- B₃PO₃ (space group Amm2): HSE06 computed Eg^dir 4.08 eV